Computed values

According to PBEsol, SnGe₃Si₂N₈ (Pm, #6) (uniaxial strain ∥ [100]: +2.4%) has a maximum first-shell Si–neighbour separation r_max of 1.809 Å and an average strain perpendicular to the loading direction of -0.906 %. According to r²SCAN, inverse spinel MgGa2O4 (Imma) (-1.6% uniaxial strain along [010]) (remark: doubtful) has a harmonic mean of the directional hole effective masses of 0.979 mₑ. According to PBEsol, Fe4ZnB4Si (Cmmm) (no spin) has an a-axis lattice constant of 3.024 Å, a lattice constant b of 10.59 Å, a lattice parameter c of 5.314 Å, a D_calc of 7.030 g/cc and a mean NN distance of 1.974 Å. According to PBEsol, NiRhCo (P3m1, #156) (remark: doubtful) has a near-Fermi-level density of states (DOS, window half-width ≈ 0.4 eV) of 1.438 states/eV per atom and a largest single-site spin moment (m_max) of 1.723 Bohr magnetons. At the PBE+D3(BJ) level, TiZrS2Se2 (P3m1) (remark: doubtful) shows an elastic stiffness coefficient c44 of 16.39 GPa and a ν_H of 0.217. At the SevenNet-l3i5 (machine-learned potential) level, Sn2SSe (Amm2) (remark: doubtful: it includes the strain energy of another functional's geometry) shows an enthalpy of formation of -0.4 eV per atom. At the LDA level, Ti₂CS₂ (I4/mmm, #139) shows a near-Fermi-level density of states (DOS, window half-width ≈ 0.2 eV) of 0.329 states/eV per atom. According to PBEsol, silver bifluoride (R-3m, #166) (constrained to the NaHF₂ lattice) (remark: doubtful) has an ε(0) of 5. At the LDA level, Cd4TeO7 (F-43m) (on the lattice of Hg4TeO7) shows a mean NN distance of 2.014 Å and a Cd-site bond length averaged over the 4 nearest neighbours of 2.175 Å. At the PBE+D3(BJ) level, Al₂NP (P-6m2, #187) shows a calculated min. direct gap of 0.611 eV. At the HSE06 level, Sr₂BiFeO₆ (Fm-3m, #225) (remark: not the ground state) shows a largest single-site spin moment (m_max) of 4.012 Bohr magnetons. According to WC, Al₂ScInN₄ (P2/m, #10) has a calculated bandgap energy of 1.8 eV.